Computed values

HISS run on Pt2Se3Te in P3m1, -1% uniaxial strain along [1-100] finished: density of states within about 0.2 eV of the Fermi level = 0.114 states/eV per atom
DFT-LDA run on Zr4InB2Se in P-6m2 finished: density of states within about 0.2 eV of the Fermi level = 0.509 states/eV per atom
HISS+SOC run on Ti2Ta2GeSi in P4mm, applied [110]–[001] shear of +1.5% finished: density of states within about 0.2 eV of the Fermi level = 0.362 states/eV per atom, energy relative to the unstrained cell = 0.916 meV/atom, shear stress = 1.292 GPa
rev-vdW-DF2 run on CrGe in P213, +1% isotropic strain within the (001) plane finished: density of states within about 0.2 eV of the Fermi level = 1.003 states/eV per atom, spin polarisation near the Fermi level = 40.60 %, largest spin moment on one atom = 1.039 μB
DFT-LDA run on MoSnS4 in Cm, +1.5% isotropic strain within the (100) plane finished: density of states within about 0.2 eV of the Fermi level = 0.371 states/eV per atom, energy relative to the unstrained cell = 4.003 meV/atom, mean in-plane stress, positive in tension = 2.161 GPa
GGA-PBEsol run on Al2Ni2Ge in P-3m1 finished: density of states within about 0.2 eV of the Fermi level = 0.259 states/eV per atom, shear modulus (Hill average) = 83.57 GPa, Young's modulus (Hill average) = 211.1 GPa, elastic constant C11 = 249.7 GPa, elastic constant C12 = 118.3 GPa, elastic constant C13 = 78.45 GPa
r²SCAN+rVV10 run on PdSe2F in C2221, +3% uniaxial deformation along [100] finished: density of states within about 0.2 eV of the Fermi level = 0.483 states/eV per atom, energy relative to the unstrained cell = 1.991 meV/atom, uniaxial stress, positive in tension = 1.165 GPa
DFT-LDA run on Ru3As2 in P-3m1 finished: density of states within about 0.2 eV of the Fermi level = 0.658 states/eV per atom
r²SCAN run on SnInCu6 in Fm-3m finished: density of states within about 0.2 eV of the Fermi level = 0.271 states/eV per atom
vdW-DF3-opt2 run on Pt3Ir in Cmmm finished: density of states within about 0.2 eV of the Fermi level = 1.611 states/eV per atom, mean Fermi velocity = 3.409 10⁵ m/s
BLYP run on Zn2Cu4Y in I4/mmm, +2.25% isotropic strain within the (001) plane finished: density of states within about 0.2 eV of the Fermi level = 0.455 states/eV per atom
r²SCAN-L run on AlRhNi2 in P4/mmm finished: density of states within about 0.2 eV of the Fermi level = 0.868 states/eV per atom, mean Fermi velocity = 3.231 10⁵ m/s, spin polarisation near the Fermi level = -11.63 %, largest spin moment on one atom = 0.406 μB